Calculated properties

Fr2ZnSe2 (Ibam) | DFT-HSE06 | computed maximum gap around the Fermi energy 2.615 eV | computed energy separation between the highest filled and lowest empty states 2.615 eV
Si5GeSn4 (C2) | GW (G₀W₀@r2SCAN) | computed maximum gap around the Fermi energy 0.473 eV | computed energy separation between the highest filled and lowest empty states 0.473 eV
Pb2Sn8Se5Te5 (P1), neutral Se-on-Te antisite defect (Se_Te) (site 1 of 5), supercell of 40 atoms | DFT-r2SCAN (remark: doubtful: the k-points may have missed a band edge, or a crossing of bands) | computed maximum gap around the Fermi energy 0.253 eV | computed energy separation between the highest filled and lowest empty states 0.253 eV
InGa5P6 (Pmm2) | DD-PBE0+SOC | computed maximum gap around the Fermi energy 1.991 eV | computed energy separation between the highest filled and lowest empty states 1.991 eV